{"formula": "Ta3NbC4", "sg": "R-3m", "xc": "PET-MAD-S 1.6 (machine-learned potential)", "lowest optical-branch frequency at the BZ center (negative for an imaginary mode) [cm⁻¹]": 75.23}
{"formula": "rhombohedral CoRu3", "sg": "R-3m", "case": "on the lattice of Ru3Rh", "xc": "GGA-PBEsol", "remark": "doubtful", "DOS within ~0.2 eV of EF [states/eV per atom]": 1.278, "max. atomic spin moment ms [μ_B]": 1.462}
{"formula": "rhombohedral ordered Ga0.5Al0.5P", "sg": "R3m", "case": "-3.6% biaxial strain in the (0001) plane", "xc": "GGA-PBEsol", "cell parameter a [Å]": 3.718, "lattice parameter c [Å]": 38.52, "volumetric mass density [g/cc]": 3.428, "mean NN distance [Å]": 2.312, "distance from gallium to the closest atom in its first coordination shell [Å]": 2.306, "longest Ga–X distance (X = first-shell neighbor) [Å]": 2.346}
{"formula": "Mg3Sn", "sg": "Pm-3m", "xc": "PET-OMAD-S (machine-learned potential)", "compression modulus [GPa]": 51}